r²SCAN+rVV10 predicts that the etch step (*Ge)3GeCl + HCl(g) → (*Ge)2GeCl2 + *GeH (HCl breaking the Ge-Ge back bond) on Cl-terminated Ge(111) with one Cl per top-layer Ge atom (1.25 nm² surface cell) has a Ge-Cl distance of the newly formed bond in the product of 2.15 angstrom and a Ge-H distance of the newly formed bond in the product of 1.54 angstrom.